DFT results

Calculations on Be₂PbSnP₄ (beryllium lead tin phosphide) (I4̄) with DFT-r2SCAN yield a volumetric mass density of 4.76 g/cm³, an energy above the convex hull of competing phases of 104 meV/atom and an E_coh of 3.60 eV/atom. Calculations on SmThN₂ (samarium thorium nitride) (R3̄m) with DFT-r2SCAN yield a K0 of 168 GPa. With DFT-r2SCAN, we obtain for Sr₃MgGeN₄ (Pnna) a rigidity modulus of 44 GPa and a Young modulus of 113 GPa. Calculations on CrRh₇Se₃₆Cl₂₄ (P1) with r2SCAN+rVV10 yield a volumetric mass density of 4.20 g/cm³, an energy above the convex hull of competing phases of 16 meV/atom and an E_coh of 3.05 eV/atom. With r2SCAN+rVV10, we obtain for MnCr₂Se₄ (manganese chromium selenide) (C2/m) a ΔHf of -0.88 eV/atom. Calculations on ZrAl₈C₇ (zirconium aluminum carbide) (R3̄m) with DFT-r2SCAN yield a net spin moment of 0.00 μB/atom. With DFT-r2SCAN, we obtain for CaZn₄O₅ (calcium zinc oxide) (P3m1) a ΔHf of -1.85 eV/atom. Calculations on Ca₂₃GaSn₄O₃₂ (calcium gallium tin oxide) (Cm) with r2SCANh (remark: the magnetic order is undecided) yield a net spin moment of 0.02 μB/atom. Calculations on the H interstitial in Cu₂HgSiTe₃S (Cm) with r2SCAN+rVV10, against HSE06's band edges yield an ionization energy of the deepest defect level, measured from the nearer band edge of 0.30 eV, a depth of the donor charge transition level from the CBM of 0.30 eV, an acceptor charge transition level referenced to the VBM of 0.49 eV and a formation energy of H_i⁺ at the VBM of 1.14 eV. Calculations on Ag₂HgSnSe₂S₂ (C2) with G0W0 from r2SCAN (with r2SCAN's spin-orbit coupling added) yield a calculated G0W0+SOC direct band gap of 0.54 eV and a calculated direct QP gap minus fundamental QP gap (G_0W_0, SOC included) of 0.00 eV. Calculations on Sc₃₅FeSb₁₈P₁₈ (P3m1) with DFT-r2SCAN yield a K0 of 84 GPa. Calculations on SrZn4Ge3 (P4/mmm) with DFT-r2SCAN yield a calculated energy band gap of 0.00 eV.